## NbMo3 in P-1
GGA-PBEsol results
theoretical energy band gap: 0.00 eV

## Mn2AsBr in P3m1, external pressure of 4 GPa
DFT-LDA results
theoretical energy band gap: 0.00 eV

## Al2Ge2O5 in P-3m1, fixed Sc2Ge2O5 cell
DFT-LDA results
theoretical energy band gap: 0.74 eV

## In2Al2PBi3 in Pmm2
HSE06 hybrid DFT results
theoretical energy band gap: 0.00 eV

## CaMgRb2F6 in Fm-3m, uniaxial strain ∥ [001]: +0.5%
HSE06@PBE results
theoretical energy band gap: 8.90 eV

## InGaSSe in P-3m1
GW (G₀W₀@PBE) results
theoretical energy band gap: 1.42 eV

## SnMgO2 in P4/nmm
HSE06@PBE results
theoretical energy band gap: 2.78 eV

## TaIrCo2 in P4/mmm, external pressure of 5 GPa
LDA (VWN) results
theoretical energy band gap: 0.00 eV